WC run on B11 TiCu, under biaxial strain of +1.2% in the (100) plane finished: electronic DOS in a window of about ±0.2 eV centered on the Fermi energy = 0.628 states/eV per atom, ⟨vF⟩ = 3.834 10⁵ m/s
PBEsol+SOC run on tetragonal FeCd2Ag (space group P4/mmm), +3% biaxial (001) strain at constant perpendicular cell length finished: electronic DOS in a window of about ±0.2 eV centered on the Fermi energy = 0.616 states/eV per atom, max. atomic spin moment ms = 2.680 Bohr magnetons, magnitude of the largest atomic orbital magnetic moment = 0.095 Bohr magnetons
r²SCAN run on tetragonal SrCuRuGe2 (space group I-4m2) finished: electronic DOS in a window of about ±0.2 eV centered on the Fermi energy = 0.590 states/eV per atom, Drude ħω_p (rms average over x, y and z) = 4.015 eV, intraband plasma frequency ωp (E ∥ ab) = 4.385 eV, bare c-axis plasma frequency ωp,c = 3.146 eV, product of resistivity and electron mean free path, averaged over directions = 14.07 10⁻¹⁶ Ω m², ab-plane ρ × λ = 11.43 10⁻¹⁶ Ω m²
PBEsol run on V4MoC4 (space group I4/m) finished: electronic DOS in a window of about ±0.2 eV centered on the Fermi energy = 0.474 states/eV per atom
SCAN+rVV10 run on CuHSe (space group P-1) finished: electronic DOS in a window of about ±0.2 eV centered on the Fermi energy = 0.587 states/eV per atom
rev-vdW-DF2 run on Zr2CoSi2 (space group C2/m), -3% uniaxial strain along [100], other dimensions held finished: electronic DOS in a window of about ±0.2 eV centered on the Fermi energy = 0.685 states/eV per atom
HSE06 run on BaSbBi (space group Cmmm), at 4.5 GPa (remark: doubtful) finished: electronic DOS in a window of about ±0.2 eV centered on the Fermi energy = 0.314 states/eV per atom
HSE06 run on tetragonal La2NiPd (space group P4/mmm) finished: electronic DOS in a window of about ±0.2 eV centered on the Fermi energy = 0.661 states/eV per atom
MS0 run on tetragonal ZnScZr2 (space group P4mm) finished: electronic DOS in a window of about ±0.2 eV centered on the Fermi energy = 1.123 states/eV per atom, ⟨vF⟩ = 1.982 10⁵ m/s
LDA run on cubic NbAl (space group Fd-3m), at the lattice parameters of WAl finished: electronic DOS in a window of about ±0.2 eV centered on the Fermi energy = 0.813 states/eV per atom, ⟨vF⟩ = 3.987 10⁵ m/s
HSE06 run on Y4In3GaSe2 (space group Pm), +0.8% uniaxial strain along [010] finished: electronic DOS in a window of about ±0.2 eV centered on the Fermi energy = 0.193 states/eV per atom, E_strain = 0.495 meV/atom, uniaxial stress (tension positive) = 0.797 GPa
rVV10 run on PtNiSe4 (space group C2/m) finished: electronic DOS in a window of about ±0.2 eV centered on the Fermi energy = 0.430 states/eV per atom, Hill shear modulus = 27.64 GPa, E_Hill = 71.75 GPa, Voigt-Reuss-Hill Poisson ratio ν_VRH = 0.298
r²SCAN run on tetragonal PdNiGe (space group P4/nmm), under biaxial strain of +1.5% in the (110) plane finished: electronic DOS in a window of about ±0.2 eV centered on the Fermi energy = 0.176 states/eV per atom, E_strain = 5.783 meV/atom, mean biaxial stress (tension positive) = 4.434 GPa
r²SCAN run on hexagonal CaScB4 (space group P6/mmm) finished: electronic DOS in a window of about ±0.2 eV centered on the Fermi energy = 0.194 states/eV per atom, Drude ħω_p (rms average over x, y and z) = 3.945 eV, intraband plasma frequency ωp (E ∥ ab) = 4.739 eV, bare c-axis plasma frequency ωp,c = 1.330 eV, product of resistivity and electron mean free path, averaged over directions = 19.72 10⁻¹⁶ Ω m², ab-plane ρ × λ = 13.75 10⁻¹⁶ Ω m²
PBEsol run on orthorhombic Si2CGe (space group Pmn2_1) finished: electronic DOS in a window of about ±0.2 eV centered on the Fermi energy = 0.171 states/eV per atom
OFR2 run on hexagonal YPd2Al (space group P6_3/mmc), pressurized to 12 GPa finished: electronic DOS in a window of about ±0.2 eV centered on the Fermi energy = 0.532 states/eV per atom